## In3PAsSb (Cm), (010) surface, 6.6 Å film
HSE06 hybrid DFT results
electron affinity: 4.23 eV

## BN (boron nitride) (Fmm2), 2D sheet, 4 layers
r2SCAN meta-GGA results
electron affinity: 1.69 eV
experimental value: BN (cubic, F-43m): electron affinity = -0.3 eV

## Al<sub>2</sub>CTe(11-20) surface (R3m), 5.4 Å film
DFT (PBEsol) results
electron affinity: 4.26 eV

## WMoS<sub>4</sub> (tungsten molybdenum sulfide), neutral molybdenum antisite on the tungsten site in a sheet, 36-atom cell
PBE0 results
electron affinity: 3.78 eV

## PtS<sub>2</sub> (platinum disulfide) (P-3m1), 2D sheet, 1 layer
optB88-vdW results
electron affinity: 4.87 eV

## In5GaN6 (P31m), (10-10) surface, 5.2 Å film
HSE06 hybrid DFT results
electron affinity: 4.35 eV

## SnSiO<sub>4</sub>(010) surface (Cmmm), 9.7 Å film
HSE06@PBE results
electron affinity: 5.24 eV

## CuPt-ordered Ga<sub>2</sub>PAs(11-20) surface (R3m), 6.0 Å film
HSE06@PBE results
electron affinity: 4.58 eV

## PbTe (lead telluride), (010) thin film, about 8 Å thick
DFT-LDA results
electron affinity: 4.36 eV

## SnGeSi(100) surface (Ima2), 6.2 Å film, hydrogen-capped
RPBE results
electron affinity: 3.29 eV

## θ-alumina(100) surface, 5.7 Å film
DFT (PBEsol) results
electron affinity: 2.82 eV
experimental value: Al2O3 (amorphous): electron affinity = 3 eV

## karrooite (magnesium dititanate), (001) surface plane, 10.1 Å film
DFT (PBE) results
electron affinity: 3.93 eV

## InGaSSe (R3m), 2D sheet, 2 layers
PBE+D3(BJ) results
electron affinity: 4.66 eV

## rutile germanium dioxide(100) surface, 8.9 Å film
PBE+D3(BJ) results
electron affinity: 6.11 eV

## cubic silver oxide(111) surface, 10.9 Å film
HSEsol results
electron affinity: 4.34 eV

## SnZrS<sub>4</sub> (tin zirconium sulfide), 2D sheet
HSE03 results
electron affinity: 6.10 eV